{"compound": "Fe7Co", "space_group": "R-3m", "system": "neutral missing Fe atom (v(Fe)) (site 3 of 4), 32-atom supercell", "method": "r2SCAN+rVV10", "DOS within ~0.4 eV of E_F [states/eV per atom]": 0.607, "degree of spin polarisation around E_F [%]": -54.91, "net spin magnetic moment per cell [μB]": 79.1, "highest spin moment of any atom [μB]": 2.987}